Calculated properties

gas-phase ion-pair formation e⁻ + pyrrolidine → C4H8N⁺ (SMILES [CH]1CCCN1) + H⁻ + e⁻ | PBE0-D3(BJ)//ωB97X-D3(BJ) (remark: not checked against measurements) | thermodynamic threshold energy at 0 K: 8.38 eV
gas-phase reaction IrCl(CO)3 → IrCl(CO)2 + CO | r²SCAN-D4//PBE0-D3(BJ) (remark: not checked against measurements) | molar enthalpy of reaction at 298 K: 149.9 kJ/mol
Ga₂O₃ in the amorphous phase, Ga atom (bonded to 4 O; 3.91 Å from the defect) at an O vacancy (charge 0; the missing O was bonded to 3 Ga; nearest metals Ga at 1.7 Å, Ga at 1.9 Å, Ga at 3.1 Å, Ga at 3.2 Å and Ga at 3.7 Å) | HSE06 on r²SCAN geometries (remark: such values missed their lab check; a learned potential made the glass; includes a lasting rearrangement of the glass) | gallium-71 quadrupolar coupling C_Q: 28.1 MHz
e + SbFCl → F + SbCl+ + 2e (dissociative ionization, gas phase) | B2GP-PLYP-D3(BJ)//ωB97X-D3(BJ) (remark: not checked against measurements) | thermodynamic threshold energy at 0 K: 12.67 eV
amorphous oxide with a metal composition of In:Ga:Zn = 2:2:1, O atom (bonded to 2 In, 1 Ga and 1 Zn at 1.84 to 2.35 Å), defect-free, quenched sample 4 | LAK on r²SCAN geometries (remark: such values missed their lab check; a learned potential made the glass) | ¹⁷O quadrupole coupling constant (C_Q): -1.33 MHz
one NO molecule on free-standing nanoporous monolayer h-BN (one six-atom ring removed, 6 rim atoms each terminated by one H), dissociated and chemisorbed | RPBE-D3(0) on r²SCAN+rVV10 geometries (remark: bonds of the sheet break open; the molecule pulls one of the sheet's atoms from its place; one such state, which may not be the lowest) | total m_spin: 1 Bohr magnetons
germanium dangling bond back-bonded to three germanium atoms near the interface of GeO₂ with Ge(111), 1.0 Å into the Ge from interface 1 | HSE06 (remark: one site in one model; this method failed its lab check on Si and SiC) | E − E_v of Ge for the vertical 0 → -1 transition: 0.56 eV | Franck-Condon relaxation energy in charge state -1 after the vertical transition from 0: 0.43 eV | E − E_v of Ge for the vertical -1 → 0 transition: -0.28 eV | Franck-Condon relaxation energy in charge state 0 after the vertical transition from -1: 0.41 eV | total mass-weighted displacement, 0/-1: 5.2 amu^½ Å
reaction Al(N(CH3)2)(Cp)* → Al(N(CH3)2)* + (Cp)* on Al-terminated Al3Ta(110) | harmonic transition-state theory on r²SCAN+rVV10//rev-vdW-DF2 (remark: the same calculation in rev-vdW-DF2 missed its lab check on barriers) | lg(k_fwd/s⁻¹) at 200 °C: -2.9 | lg(k_fwd/s⁻¹) at 300 °C: -0.2 | lg(k_fwd/s⁻¹) at 400 °C: 1.7 | 300 °C reverse rate constant per site at unit coverages, log10(k/s⁻¹): 6.5
amorphous In-Ga-Zn oxide (In:Ga:Zn = 2:1:1) | r2SCAN (remark: a learned potential made the glass; not checked against measurements) | average electron effective mass: 0.222 m₀
reaction MoOCl4(g) + 3 HCOOH(g) → Mo(s) + 3 CO2(g) + 4 HCl(g) + H2O(g) | rev-vdW-DF2 (remark: this method missed its lab check, putting depositions too far uphill) | ZPE-uncorrected reaction energy (electronic energies only): 0.84 eV | free energy change of the reaction at 200 °C, 1 bar of each gas: -1.94 eV | free energy change of the reaction at 300 °C, 1 bar of each gas: -2.44 eV | free energy change of the reaction at 400 °C, 1 bar of each gas: -2.94 eV
clean (110) surface of RuO₂, etch step HCl(g) → Cl (on 1 Ru) + H (on 1 O) (HCl splitting its H-Cl bond, starting over Ru and O), 1.18 nm² cell | r²SCAN+rVV10 (remark: not checked against measurements; r2SCAN+rVV10's magnetism here may be an artefact) | reaction energy referenced to the separated reactants: -2.20 eV
Ge-Si bond oxidation by H₂O₂ + H₃O⁺ (aqueous, GeH₂(SiH₃)-SiH₃ cluster as a model for SiGe), 3 further explicit waters, etchant at 1 mol/L, its parts already together, one-step oxidation | r²SCAN-D4/SMD//B3LYP-D4 (remark: this method missed its lab check; ωB97M-V's barriers for Ge and SiGe are far above those from measured etch rates) | Gibbs free energy barrier at 25 °C (largest rise from the reactants or any preceding minimum): 84.1 kJ/mol | log10 of the reaction rate per bond in 1/s from the Eyring equation at 25 °C with the preassociated etchant complex at 1 M: -1.9
h-BN-like Ga₀.₇₅Sc₀.₂₅N with 12.5% In substitution on the cation sublattice, layers constrained to be planar, stress-free, one quasi-random Ga30Sc12In6N48 cell | r²SCAN+rVV10 | volume per cation: 24.02 Å^3 | c/a ratio: 1.336
bare Rh(111), surface Rh atom (bonded to 9 Rh, and to O of the adsorbate; 0.1 Å above the adsorbate-free surface's top heavy atom) beside intact adsorbed SOCl2, coverage 1.01 per nm² | r²SCAN+rVV10 (remark: at best metastable, as a reacted form is lower) | length of the shortest rhodium–rhodium bond: 2.64 angstrom | longest Rh–Rh bond length: 2.74 angstrom | Rh(surface)-O(adsorbate) bond distance: 2.23 angstrom
Ga vacancy near the interface of Al2O3 on GaN(0001), 6.1 Å into the GaN from interface 1, the Ga face, (0001), of GaN against Al2O3, at a site bonded to 4 N | HISS (remark: one site in one model; the same calculation in HSE06 missed its lab check) | E_t − E_v (0/-1), GaN: 1.67 eV | E_t − E_v (-1/-2), GaN: 2.28 eV | E_t − E_v (-2/-3), GaN: 2.69 eV
amorphous MoO₃ with 4.1 OH/nm² (model of the native oxide on Mo), dichlorobis(cyclopentadienyl)hafnium adsorbed, 1.46 nm² cell | r²SCAN+rVV10 (remark: not checked against measurements; one patch of a glass that a learned potential made) | adsorption energy for molecular (undissociated) adsorption, negative if favorable: -1.03 eV
Sc-doped antipolar orthorhombic Pbca Hf₀.₅Zr₀.₅O₂ with 6.25% Sc on the cation sites and 1.56% charge-compensating O vacancies on the O sites, clamped to the polar phase's (001) plane at -3% biaxial strain, in its own lowest orientation, one quasi-random Hf15Zr15Sc2O63 cell | LDA (remark: not checked against measurements) | shortest pseudocubic lattice parameter: 4.846 angstrom | intermediate pseudocubic lattice parameter: 5.031 angstrom | longest pseudocubic lattice parameter: 5.236 angstrom
gaseous Mo(CH2SiH2CH2SiH2N(CH3)2)(N(CH3)2)3 | PBE0-D3(BJ)//ωB97X-D3(BJ) | ΔE_ST (triplet minus singlet): 6.9 kJ/mol
alpha-Al2O3 (R-3c), Ca on Al's site, in its lowest form at each charge | DD-r²SCAN (remark: not checked against measurements) | relaxation volume for q = +1, E_F at the VBM: 13.3 Å^3 | relaxation volume in charge state +1 with the Fermi level at the conduction band minimum: 21.3 Å^3
gaseous MoH4⁺, quartet, rearranged, cation of: molybdenum tetrahydride | r²SCAN-D4//ωB97X-D3(BJ) (remark: the doublet is spin-contaminated, so the true gap may differ much) | doublet–quartet electronic energy gap (E_D − E_Q): 0.32 eV
wurtzite GaN (P63mc), As on N's site next to interstitial H, charge -1, atom: As with 4 Ga at 2.26 to 2.30 Å, part of the defect | PBEsol ΔSCF on r²SCAN geometries (remark: such values missed their lab check) | ΔE_B(As 3d) relative to As_Ga (q = +2): -5.13 eV
gas-phase dissociation AsMe2Ph⁺ → AsMe2⁺ + Ph | ωB97M-V//ωB97X-D3(BJ) (remark: not checked against measurements) | dissociation energy at 0 K: 3.28 eV
vacant O site with hydrogen introduced, located close to where amorphous Al₂O₃ meets the (001) face of bixbyite In₂O₃, 1.2 Å into the amorphous Al2O3 from interface 1 | HISS (remark: one site in one model; a lower structure may be missing; the passivant doesn't stay bonded at the defect; includes a wider rearrangement of the stack; its depth differs with its charge; not checked against measurements) | energy needed to detach the bound H as a free atom when E_F lies at the bixbyite In₂O₃ valence band maximum (VBM): 6.30 eV | H binding energy E_b (free-atom reference, positive if bound, E_F at bixbyite In₂O₃ midgap): 4.53 eV | energy gain on capture of a neutral H atom from vacuum (Fermi level at the CBM of In₂O₃ in the bixbyite structure, positive if exothermic): 2.75 eV
hydroxylated bixbyite Y2O3(111), with 3.1 bridging OH per nm², after adsorbing 4.1 HF per nm², reaction HF(g) → HF(surface, split or whole), 1.94 nm² cell | r²SCAN+rVV10 (remark: not checked against measurements) | mean ΔE_rxn from zero up to this coverage: -2.34 eV | mean energy change of the reaction on going from 3.1 nm⁻² to this coverage: -2.20 eV